{"compound": "Ag₅CuSn₂", "space_group": "#25", "system": "[100] axis strained uniaxially by +0.75%", "method": "PBEsol", "computed band gap [eV]": 0.0}
{"compound": "CrMnS4", "space_group": "Cmmm", "method": "PET-OMat-S (machine-learned potential)", "remark": "not the ground state", "V/N [Å^3/atom]": 18}